SrMg2Zn9 (No. 12) by HISS → electronic density of states near the Fermi level (within about 0.4 eV) 0.247 states/eV per atom
Cu2VSe3S (No. 8) by rev-vdW-DF2 → electronic density of states near the Fermi level (within about 0.4 eV) 0.596 states/eV per atom, enthalpy of mixing ΔH_mix from the P-42m end members Cu2VS4 and Cu2VSe4 -3.230 meV atom⁻¹
PdCuSn4 (Fmmm), neutral Sn vacancy, 24-atom cell by N12 → electronic density of states near the Fermi level (within about 0.4 eV) 0.439 states/eV per atom
iron(II,III) oxide (Fe3O4) (No. 38), point defect Be_Fe (site 1 of 2), 1 in every 18 substituted by vdW-DF2 → electronic density of states near the Fermi level (within about 0.4 eV) 0.603 states/eV per atom, spin polarization near the Fermi level 1.21 %, total spin magnetic moment of the cell 4.05 μB, largest single-site spin moment (m_max) 3.597 μB